Computed values

intralayer Si interstitial in free-standing monolayer 2H-MoS2 by hybrid DFT (HSE06) (remark: the same atoms are lower as another defect; not checked against measurements) -> formation energy when neutral (from diamond-structure Si) 4.21 eV
S adatom on freestanding monolayer 1T-SnS2 by rev-vdW-DF2 (remark: not checked against measurements) -> E_f^0 referenced to α-sulfur 0.74 eV, E_f (q = 0, Sn-rich) 1.30 eV, E_f (q = 0, S-rich) 0.74 eV
interstitial Ni inside the layer in free-standing monolayer 2H-WS2 by hybrid DFT (HSE06) (remark: the same atoms are lower as another defect; a hybrid suits the metal reservoir poorly; not checked against measurements) -> E_f(q = 0), μ_Ni = μ(fcc Ni) 7.55 eV
Ga-substitutional Bi in freestanding ML GaSe by hybrid DFT (HSE06) (remark: a lower bound, as the guest's own compounds aren't counted; not checked against measurements) -> ΔHf(q = 0), Ga-rich, Bi referenced to its elemental solid 2.32 eV, ΔHf(q = 0), Se-rich, Bi referenced to its elemental solid 0.90 eV
Pd_Se in free-standing monolayer 2H-MoSe2 by r2SCAN+rVV10 (remark: not checked against measurements) -> formation energy when neutral (from fcc Pd and solid Se) 2.69 eV
Ga_Se in free-standing monolayer 2H-WSe2 by rev-vdW-DF2 (remark: not checked against measurements) -> neutral-defect formation energy with μ_Ga and μ_Se from solid Ga and solid Se 3.46 eV
substitutional C on the B site (C_B) in freestanding monolayer h-BN by r2SCAN+rVV10 (remark: not checked against measurements) -> formation energy when neutral (from graphite and α-B) 4.47 eV
Co_Mo in free-standing monolayer 2H-MoTe2 by hybrid DFT (HSE06) (remark: a hybrid suits the metal reservoir poorly; not checked against measurements) -> uncharged-defect formation energy (μ_Co from hcp Co, μ_Mo from bcc Mo) 2.20 eV